Ca-doped polar orthorhombic Hf<sub>0.25</sub>Zr<sub>0.75</sub>O<sub>2</sub> (Pca2₁) with Ca on 3.12% of cation sites and charge-compensating vacancies on 1.56% of O sites, zero stress, one Zr<sub>24</sub>Hf<sub>7</sub>CaO<sub>63</sub> SQS supercell, coherent switching, oxygen moving across the cation planes, Pbcm pathway | r2SCAN+rVV10 (remark: not checked against measurements) | ferroelectric switching barrier: 138.6 meV per formula unit | energy offset of the reversed-polarization state from the starting state, without dopant migration: 0.2 meV per formula unit | spontaneous polarization P<sub>s</sub> (half the switched charge along c): 65.7 μC/cm²
polar orthorhombic (Pca21) Hf0.5Zr0.5O2 with Mg on 6.25% of the cation sites and compensating vacancies on 3.12% of the O sites, (111) film at +2% biaxial strain, one quasi-random Hf15Zr15Mg2O62 cell, lowest unconstrained path found for polarization reversal in 32 formula units | HSE06 on r2SCAN+rVV10 geometries (remark: not checked against measurements) | ferroelectric switching barrier: 14.3 meV per formula unit